Simulation summary

(101) face of alpha-cristobalite SiO2 carrying 4.9 hydroxyls per square nanometre as single silanols, surface O atom (bonded to Si, and to Ru of the adsorbate; accepting an H bond from O; 0.4 Å below the adsorbate-free surface's top heavy atom) beside the adsorbed product of the step O-H* + RuCpEt(CO)2 → O-Ru(C5H5)(CO)2* + C2H6, 0.61 nm⁻² coverage by r2SCAN ΔSCF on r2SCAN+rVV10 geometries (remark: its lab check passed, but had no case like this; the product may have lower forms) -> core-level O 1s binding energy (from the vacuum level of the adsorbate-free surface, calibrated to one measured line) 536.17 eV, core-level O 1s binding-energy shift (relative to the substrate's own line) -1.80 eV, initial-state part of the O 1s shift (relative to the substrate's own line) -0.79 eV, final-state (screening) part of the O 1s shift (relative to the substrate's own line) -1.01 eV
a-HfO2 functionalized with OH at 6.7 groups/nm², surface O atom (bonded to Hf, and to Hf of the adsorbate; level with the adsorbate-free surface's top heavy atom) beside the adsorbed product of the step O-H* + Hf(NMe2)4 → O-Hf(NMe2)3* + HNMe2, 0.84 nm⁻² coverage by PBEsol ΔSCF on r2SCAN+rVV10 geometries (remark: its lab check passed, but had no case like this; one small patch, and a learned potential made the glass; the product may have lower forms) -> core-level O 1s binding energy (from the vacuum level of the adsorbate-free surface, calibrated to one measured line) 534.61 eV, core-level O 1s binding-energy shift (relative to the substrate's own line) 0.10 eV
bare amorphous Al2O3, surface O atom (bonded to 3 Al; 3.2 Å below the adsorbate-free surface's top heavy atom) beside reacted HF (split into F (on Al) and H (on O)), coverage 0.90 per nm² by PBEsol ΔSCF on r2SCAN+rVV10 geometries (remark: its lab check passed, but had no case like this; one small patch, and a learned potential made the glass; other products may be lower) -> core-level O 1s binding energy (from the vacuum level of the adsorbate-free surface, calibrated to one measured line) 537.10 eV, core-level O 1s binding-energy shift (relative to the substrate's own line) 0.21 eV